- SnGe$_{2}$SiO$_{8}$ [Pm]: optB88-vdW (remark: doubtful: it includes the strain energy of another functional's geometry) mixing energy relative to Ge$_{3}$SiO$_{8}$ and Sn$_{3}$SiO$_{8}$ in the P2/m structure 29.76 meV/atom